DFT-r2SCAN predicts that GaLiNa₂ in Fm-3m has a density of 2.11 g/cm³, an energy above competing phases of 220 meV/atom, a cohesive energy of 1.61 eV/atom and a states at Fermi level of 0.52 per eV per atom.

DFT-PBEsol gives barium cuprate in Cmcm a width W of the frontier d bands of 0.93 eV, a strongest hopping in the frontier d bands of 0.083 eV and a spread of the frontier d orbitals' levels of 0.00 eV.

r²SCAN+rVV10 gives Mn₃CrBa₂P₄ in P4₂/mcm a density of 4.94 g/cm³, an energy above competing phases of 10 meV/atom, a cohesive energy of 4.27 eV/atom and a states at Fermi level of 0.24 per eV per atom.

r²SCAN+rVV10 predicts that AgP₃Se₆ in R3 has a theoretical excess of a free layer's least direct gap over its band gap of 0.11 eV, a depth of a free layer's highest filled level below the vacuum's of 5.62 eV, a step in the vacuum level across a free layer of 0.00 eV, a theoretical excess of a free layer's band gap over the crystal's of 0.35 eV and a net moment of a free layer of 0 μB per nm².

DFT-r2SCAN gives TaScC₂ in R-3m a formation energy of -0.83 eV per atom.

DFT-HSE06 predicts that SnMg₂F₆ in P-31m has a volume of 13.8 Å³ per atom.

DFT-r2SCAN gives Sc₃Li₃C₂Cl₄ in P-3m1 a formation energy of -1.62 eV per atom.

DFT-r2SCAN predicts that PtLa₂Ge₆ in Cmmm has a theoretical band gap of 0.00 eV.

r²SCAN+U predicts that K₂Mn₂O₉Se₂ in R3m has a volume of 13.8 Å³ per atom.

DFT-r2SCAN predicts that Nb₂Ag₅KO₈ in P-4 has a formation energy of -1.45 eV per atom.

r²SCAN+U predicts that zinc fluorotitanate in R-3 has a density of 3.64 g/cm³ and an energy above competing phases of -50 meV/atom.

DFT-r2SCAN predicts that Ga in Cmce has a magnetic moment of 0.00 μB per atom.